DFT results

PBEsol predicts that brittle cleavage along a (100) sheet of Sb solutes occupying Fe lattice sites in iron (space group Im-3m) (3.22 Sb atoms/nm² (1 per 4 primitive surface cells), charge-neutral supercell, cleaved between atomic layers 1.39 Å apart) has a rigid decohesion energy at an opening of 2.2 Å of 4.452 J m⁻² and an energy per unit area to pull the two halves far apart without relaxation of 5.064 J m⁻².
r2SCAN predicts that cleavage on the (211) plane of SrF2 (space group Fm-3m) (fluorite-type structure, cut between atomic planes 1.18 Å apart, with Sr and F outermost on both sides) has a rigid decohesion energy at an opening of 1.05 Å of 1.031 J m⁻², a rigid decohesion energy at an opening of 1.4 Å of 1.367 J m⁻², a rigid decohesion energy at an opening of 1.9 Å of 1.723 J m⁻², a rigid decohesion energy at an opening of 2.6 Å of 2.030 J m⁻², a rigid decohesion energy at an opening of 3.6 Å of 2.243 J m⁻² and an energy per unit area to pull the two halves far apart without relaxation of 2.425 J m⁻².
r2SCAN predicts that cleavage through a sheet of Al on Cu sites in the (111) plane of Cu (space group Fm-3m) (9.04 Al per nm² or 1 per 2 primitive cells of the plane, neutral cell, cut between atomic planes 2.06 Å apart) has a rigid decohesion energy at an opening of 0.25 Å of 0.261 J m⁻², a rigid decohesion energy at an opening of 0.45 Å of 0.652 J m⁻², a rigid decohesion energy at an opening of 0.65 Å of 1.060 J m⁻², a rigid decohesion energy at an opening of 0.9 Å of 1.504 J m⁻², a rigid decohesion energy at an opening of 1.4 Å of 2.118 J m⁻² and a rigid decohesion energy at an opening of 2.2 Å of 2.552 J m⁻².
r2SCAN gives brittle cleavage along a (111) sheet of Ir solutes occupying Rh lattice sites in rhodium (space group Fm-3m) (4.0 Ir atoms/nm² (1 per 4 primitive surface cells), charge-neutral supercell, cleaved between atomic layers 2.19 Å apart) a rigid decohesion energy at an opening of 0.25 Å of 0.476 J m⁻², a rigid decohesion energy at an opening of 0.45 Å of 1.163 J m⁻², a rigid decohesion energy at an opening of 0.65 Å of 1.864 J m⁻², a rigid decohesion energy at an opening of 0.9 Å of 2.627 J m⁻², a rigid decohesion energy at an opening of 1.4 Å of 3.669 J m⁻² and a rigid decohesion energy at an opening of 2.2 Å of 4.389 J m⁻².
r2SCAN+rVV10 predicts that brittle cleavage parallel to the (0001) crystallographic plane of zirconium disulfide (space group P-3m1) (1T polytype, cleaved between atomic planes 2.97 Å apart, S-terminated on both sides) has a rigid decohesion energy at an opening of 0.15 Å of 0.007 J m⁻², a rigid decohesion energy at an opening of 0.3 Å of 0.022 J m⁻², a rigid decohesion energy at an opening of 0.45 Å of 0.042 J m⁻², a rigid decohesion energy at an opening of 0.6 Å of 0.064 J m⁻², a rigid decohesion energy at an opening of 0.64 Å of 0.070 J m⁻² and a rigid decohesion energy at an opening of 0.8 Å of 0.094 J m⁻².
r2SCAN gives cleavage on the (100) plane of Cu3Pt (space group Pm-3m) (L12 structure, cut between atomic planes 1.84 Å apart, with Cu and Pt outermost on one side and Cu on the other) a rigid decohesion energy at an opening of 1.4 Å of 2.771 J m⁻², a rigid decohesion energy at an opening of 1.9 Å of 3.300 J m⁻², a rigid decohesion energy at an opening of 2.6 Å of 3.641 J m⁻², a rigid decohesion energy at an opening of 3.6 Å of 3.790 J m⁻² and an energy per unit area to pull the two halves far apart without relaxation of 3.832 J m⁻².
r2SCAN+rVV10 predicts that brittle cleavage parallel to the (0001) crystallographic plane of tungsten disulfide (space group P6_3/mmc) (2H phase, cleaved between atomic planes 3.12 Å apart, both surfaces S-terminated) has a rigid decohesion energy at an opening of 1.4 Å of 0.206 J m⁻², a rigid decohesion energy at an opening of 1.9 Å of 0.259 J m⁻², a rigid decohesion energy at an opening of 2.6 Å of 0.305 J m⁻², a rigid decohesion energy at an opening of 3.6 Å of 0.342 J m⁻² and an energy per unit area to pull the two halves far apart without relaxation of 0.397 J m⁻².
r2SCAN gives cleavage on the (001) plane of TiSi2 (space group Cmcm) (C49 structure, axes a < c < b, cut between atomic planes 1.78 Å apart, with Ti and Si outermost on both sides) a rigid decohesion energy at an opening of 0.15 Å of 0.144 J m⁻², a rigid decohesion energy at an opening of 0.3 Å of 0.502 J m⁻², a rigid decohesion energy at an opening of 0.45 Å of 0.982 J m⁻², a rigid decohesion energy at an opening of 0.55 Å of 1.332 J m⁻², a rigid decohesion energy at an opening of 0.6 Å of 1.509 J m⁻² and a rigid decohesion energy at an opening of 0.8 Å of 2.158 J m⁻².
r2SCAN predicts that brittle cleavage parallel to the (10-10) crystallographic plane of AuSn (space group P6_3/mmc) (isotypic with NiAs, fracture between layers 1.26 Å apart, Sn exposed on both fracture faces) has a rigid decohesion energy at an opening of 1.4 Å of 0.914 J m⁻², a rigid decohesion energy at an opening of 1.9 Å of 1.085 J m⁻², a rigid decohesion energy at an opening of 2.6 Å of 1.211 J m⁻², a rigid decohesion energy at an opening of 3.6 Å of 1.274 J m⁻² and an energy per unit area to pull the two halves far apart without relaxation of 1.302 J m⁻².
r2SCAN gives brittle cleavage parallel to the (100) crystallographic plane of aluminum phosphide (space group F-43m) (complementary Al- and P-terminated surfaces, initial interplanar distance 1.37 Å at the cleavage plane) (remark: may depend on the slab's thickness) an energy per unit area to pull the two halves far apart without relaxation of 5.375 J m⁻².
r2SCAN predicts that brittle cleavage along a (110) sheet of Cu solutes occupying Ni lattice sites in nickel monoaluminide (space group Pm-3m) (Cu sheet, 2.16 per nm² or 1 per 4 primitive cells of the plane, charge-balanced cell, separation between atomic planes 2.02 Å apart, outermost atoms Ni and Al on either side) has a rigid decohesion energy at an opening of 0.25 Å of 0.310 J m⁻², a rigid decohesion energy at an opening of 0.45 Å of 0.801 J m⁻², a rigid decohesion energy at an opening of 0.53 Å of 1.017 J m⁻², a rigid decohesion energy at an opening of 0.65 Å of 1.341 J m⁻², a rigid decohesion energy at an opening of 0.9 Å of 1.964 J m⁻² and a rigid decohesion energy at an opening of 1.4 Å of 2.848 J m⁻².
r2SCAN predicts that brittle cleavage parallel to the (10-10) crystallographic plane of osmium (space group P6_3/mmc) (interlayer spacing 1.58 Å at the cleavage plane) (remark: r2SCAN probably overstates the clean faces' magnetism) has a rigid decohesion energy at an opening of 0.15 Å of 0.250 J m⁻², a rigid decohesion energy at an opening of 0.3 Å of 0.846 J m⁻², a rigid decohesion energy at an opening of 0.45 Å of 1.616 J m⁻², a rigid decohesion energy at an opening of 0.56 Å of 2.222 J m⁻², a rigid decohesion energy at an opening of 0.6 Å of 2.443 J m⁻² and a rigid decohesion energy at an opening of 0.8 Å of 3.512 J m⁻².
r2SCAN predicts that brittle cleavage parallel to the (111) crystallographic plane of zirconium nitride (space group Fm-3m) (complementary N- and Zr-terminated surfaces, initial interplanar distance 1.32 Å at the cleavage plane) (remark: r2SCAN probably overstates the clean faces' magnetism) has a rigid decohesion energy at an opening of 1.05 Å of 4.474 J m⁻², a rigid decohesion energy at an opening of 1.4 Å of 6.068 J m⁻², a rigid decohesion energy at an opening of 1.9 Å of 7.632 J m⁻², a rigid decohesion energy at an opening of 2.6 Å of 8.554 J m⁻², a rigid decohesion energy at an opening of 3.6 Å of 9.018 J m⁻² and an energy per unit area to pull the two halves far apart without relaxation of 9.428 J m⁻².
r2SCAN predicts that brittle cleavage parallel to the (10-10) crystallographic plane of titanium diboride (space group P6/mmm) (structure type: AlB2, bulk layer spacing at the cut: 0.87 Å, terminations of the two faces: B/Ti) (remark: r2SCAN probably overstates the clean faces' magnetism) has a rigid decohesion energy at an opening of 1.05 Å of 5.686 J m⁻², a rigid decohesion energy at an opening of 1.4 Å of 7.057 J m⁻², a rigid decohesion energy at an opening of 1.9 Å of 8.275 J m⁻², a rigid decohesion energy at an opening of 2.6 Å of 9.323 J m⁻², a rigid decohesion energy at an opening of 3.6 Å of 10.051 J m⁻² and an energy per unit area to pull the two halves far apart without relaxation of 10.376 J m⁻².
r2SCAN+rVV10 gives brittle cleavage parallel to the (0001) crystallographic plane of tin disulfide (space group P-3m1) (1T polytype, cleaved between atomic planes 3.03 Å apart, S-terminated on both sides) a rigid decohesion energy at an opening of 1.05 Å of 0.107 J m⁻², a rigid decohesion energy at an opening of 1.4 Å of 0.143 J m⁻², a rigid decohesion energy at an opening of 1.9 Å of 0.182 J m⁻², a rigid decohesion energy at an opening of 2.6 Å of 0.216 J m⁻², a rigid decohesion energy at an opening of 3.6 Å of 0.242 J m⁻² and an energy per unit area to pull the two halves far apart without relaxation of 0.280 J m⁻².
r2SCAN predicts that brittle cleavage along a (111) sheet of B solutes occupying Si lattice sites in cobalt disilicide (space group Fm-3m) (CaF2-type structure, B areal density 2.05 nm⁻² or 1 per 4 in-plane primitive cells, neutral supercell, cut between layers spaced 1.53 Å, Si outermost on both faces) has an energy per unit area to pull the two halves far apart without relaxation of 3.674 J m⁻².
r2SCAN predicts that brittle cleavage parallel to the (111) crystallographic plane of lead sulfide (space group Fm-3m) (complementary Pb- and S-terminated surfaces, initial interplanar distance 1.73 Å at the cleavage plane) has a rigid decohesion energy at an opening of 0.15 Å of 0.039 J m⁻², a rigid decohesion energy at an opening of 0.3 Å of 0.146 J m⁻², a rigid decohesion energy at an opening of 0.45 Å of 0.306 J m⁻², a rigid decohesion energy at an opening of 0.6 Å of 0.506 J m⁻², a rigid decohesion energy at an opening of 0.8 Å of 0.809 J m⁻² and a rigid decohesion energy at an opening of 0.95 Å of 1.049 J m⁻².
r2SCAN predicts that brittle cleavage parallel to the (110) crystallographic plane of vanadium (space group Im-3m) (interlayer spacing 2.11 Å at the cleavage plane) (remark: r2SCAN probably overstates the clean faces' magnetism) has a rigid decohesion energy at an opening of 0.15 Å of 0.076 J m⁻², a rigid decohesion energy at an opening of 0.3 Å of 0.305 J m⁻², a rigid decohesion energy at an opening of 0.45 Å of 0.656 J m⁻², a rigid decohesion energy at an opening of 0.6 Å of 1.077 J m⁻², a rigid decohesion energy at an opening of 0.8 Å of 1.686 J m⁻² and a rigid decohesion energy at an opening of 1.05 Å of 2.409 J m⁻².
r2SCAN gives brittle cleavage along a (0001) sheet of Se solutes occupying Ru lattice sites in ruthenium (space group P6_3/mmc) (3.95 Se atoms/nm² (1 per 4 primitive surface cells), charge-neutral supercell, cleaved between atomic layers 2.13 Å apart) a rigid decohesion energy at an opening of 0.25 Å of 0.364 J m⁻², a rigid decohesion energy at an opening of 0.45 Å of 0.904 J m⁻², a rigid decohesion energy at an opening of 0.5 Å of 1.048 J m⁻², a rigid decohesion energy at an opening of 0.65 Å of 1.474 J m⁻², a rigid decohesion energy at an opening of 0.9 Å of 2.131 J m⁻² and a rigid decohesion energy at an opening of 1.4 Å of 3.126 J m⁻².
r2SCAN gives brittle cleavage parallel to the (111) crystallographic plane of titanium dioxide (space group P4_2/mnm) (rutile-type, corrugated cut interlocking by 0.24 Å, O-terminated on both sides) (remark: may depend on the slab's thickness; this cut was chosen for its relaxed work, and a flat one may break fewer bonds) an energy per unit area to pull the two halves far apart without relaxation of 6.247 J m⁻².